{"compound": "NaMg2InTe4", "space_group": "#31", "method": "r2SCAN+rVV10", "calculated VBM–CBM gap [eV]": 2.36}
{"compound": "(001)-oriented Ti2CoNiSb2 surface", "space_group": "#115", "system": "without spin polarization", "method": "DFT-r2SCAN", "WF [eV]": 3.95}
{"compound": "Li10Co(AsO4)4", "space_group": "#6", "method": "r2SCAN+U", "atomic volume [Å³ per atom]": 10.9}
{"compound": "MoIn32Sn15Te16", "space_group": "P-4", "method": "r2SCAN+rVV10", "formation energy per atom [eV atom⁻¹]": -0.13}
{"compound": "Ag6Si2O7", "space_group": "C2/m", "system": "neutral O vacancy, O-rich", "method": "DFT-r2SCAN", "E_form [eV]": 2.63}
{"compound": "(10-14)-oriented layered α-LiAlO2 surface", "method": "DFT-r2SCAN", "surface formation energy [J m⁻²]": 1.12}
{"compound": "Cd(OH)Cl", "space_group": "#186", "method": "DD-RSH-CAM", "calculated electronic band gap from the dielectric-dependent range-separated hybrid DD-RSH-CAM [eV]": 5.68}
{"compound": "SnSiS4", "space_group": "#82", "method": "DFT-r2SCAN", "shear modulus G [GPa]": 14, "Young's modulus E [GPa]": 34}